| formula | functional | magnetic moment per atom [μB per atom] |
|---|---|---|
| TlSe-type In0.5Ga0.5Te | HSE | 0.00 |